DFT results

HISS gives SrAg$_{4}$Zn intermetallic in P$\bar{6}$m2 (+3% biaxial strain in the (0001) plane) an average volume per atom of 23 Å³/atom.